We ran DFT-HSE06 on a Ga vacancy near the interface of SiO2 on the polar faces of Al0.25Ga0.75N (5.8 Å into the Al0.25Ga0.75N from interface 1, the metal face, (0001), of Al0.25Ga0.75N against SiO2, site bonded to 4 N) (remark: one site in one model; the defect moves or rebonds away from this site) and found that its spin-only total magnetic moment of the supercell, charge state +2 is 1 Bohr magnetons, its d_min(N–N) across the vacancy, q = +2 is 1.40 angstrom and its maximum Hirshfeld spin moment on a single atom (N), charge state +2 is 0.43 Bohr magnetons.

We ran DFT-HSE06 on interstitial H near the HfO2/InP(001) interface, the InP being In-terminated (4.3 Å into the amorphous HfO2 from interface 1, the upper cation-terminated (001) face of InP against HfO2, bonded to 1 O at charge +1, bonded to 3 Hf at charge -1) (remark: one site in one model) and found that its spin-only total magnetic moment of the supercell, charge state +1 is 0.00 Bohr magnetons, its d_min of the H atom (bond to O, q = +1) is 0.964 angstrom and its intrinsic atomic orbital charge, H atom, q = +1 is 0.38 e.